crystal, system, method, remark, result
amorphous In-Ga oxide (In:Ga = 1:2), "48 Ga atoms, defect-free, quenched sample 7", LAK on r²SCAN geometries, such values missed their lab check; a learned potential made the glass, mean size of the quadrupole coupling C_Q of ⁷¹Ga (over all) 17.0 MHz; mean size of the quadrupole coupling C_Q of ⁷¹Ga (over the 31 bonded to 4 O) 17.4 MHz; mean size of the quadrupole coupling C_Q of ⁷¹Ga (over the 14 bonded to 5 O) 16.6 MHz; mean size of the quadrupole coupling C_Q of ⁷¹Ga (over the 3 bonded to 6 O) 15.4 MHz
"amorphous mixed oxide of indium, gallium and zinc in the atomic proportions 4:1:1", "12 Ga atoms, defect-free quenched configuration #5", LAK on r²SCAN geometries, such values missed their lab check; a learned potential made the glass, mean size of the quadrupole coupling C_Q of ⁷¹Ga (over all) 14.2 MHz; mean size of the quadrupole coupling C_Q of ⁷¹Ga (over the 7 bonded to 4 O) 14.1 MHz; mean size of the quadrupole coupling C_Q of ⁷¹Ga (over the 5 bonded to 5 O) 14.4 MHz
"amorphous mixed oxide of indium, gallium and zinc in the atomic proportions 2:1:2", "14 Ga atoms, defect-free quenched configuration #5", LAK on r²SCAN geometries, such values missed their lab check; a learned potential made the glass, mean size of the quadrupole coupling C_Q of ⁷¹Ga (over all) 16.3 MHz; mean size of the quadrupole coupling C_Q of ⁷¹Ga (over the 11 bonded to 4 O) 16.9 MHz; mean size of the quadrupole coupling C_Q of ⁷¹Ga (over the 3 bonded to 5 O) 14.5 MHz
a-GaZnO (Ga:Zn = 1:2), "24 Ga atoms, defect-free quenched configuration #5", LAK on r²SCAN geometries, such values missed their lab check; a learned potential made the glass, mean size of the quadrupole coupling C_Q of ⁷¹Ga (over all) 16.1 MHz; mean size of the quadrupole coupling C_Q of ⁷¹Ga (over the 18 bonded to 4 O) 15.5 MHz; mean size of the quadrupole coupling C_Q of ⁷¹Ga (over the 5 bonded to 5 O) 17.9 MHz
"amorphous mixed oxide of indium, gallium and zinc in the atomic proportions 2:1:1", "18 Ga atoms, defect-free quenched configuration #8", LAK on r²SCAN geometries, such values missed their lab check; a learned potential made the glass, mean size of the quadrupole coupling C_Q of ⁷¹Ga (over all) 17.6 MHz; mean size of the quadrupole coupling C_Q of ⁷¹Ga (over the 11 bonded to 4 O) 18.5 MHz; mean size of the quadrupole coupling C_Q of ⁷¹Ga (over the 7 bonded to 5 O) 16.3 MHz